Calculated properties

## barium strontium ruthenium oxide (BaSrRu₂O₆) (I4̄2m, #121), (100) surface, 11.1 Å thick film
DFT-HSE06 results
remark: doubtful: it includes the strain energy of another functional's geometry
specific surface energy: 1.01 J m-2